formula	case	theory	remark	result
substitutional fluorine impurity (F_O) in amorphous In-Ga-Zn-O of composition In:Ga:Zn = 10:1:1	site-averaged	HSE06 + transition-state theory with r2SCAN prefactors	a learned potential made the glass; not checked against measurements; a lower hop is often missed; one hop doesn't show how mobile it is	log10 of the lowest-barrier hop's rate per second (charge +1, F moves to another place, at 100 °C) -10.1; log10 of the lowest-barrier hop's rate per second (charge +1, F moves to another place, at 250 °C) -3.4; log10 of the lowest-barrier hop's rate per second (charge +1, F moves to another place, at 400 °C) 0.4
molecular N₂ at an interstitial site in a-InGaZnO₄	mean across sites adjacent to voids	DD-PBE0 + transition-state theory with r2SCAN prefactors	a learned potential made the glass; not checked against measurements; a lower hop is often missed; one hop doesn't show how mobile it is	log10 of the lowest-barrier hop's rate per second (charge 0, N2 moves to another place, at 100 °C) -10.5; log10 of the lowest-barrier hop's rate per second (charge 0, N2 moves to another place, at 250 °C) -4.0; log10 of the lowest-barrier hop's rate per second (charge 0, N2 moves to another place, at 400 °C) -0.4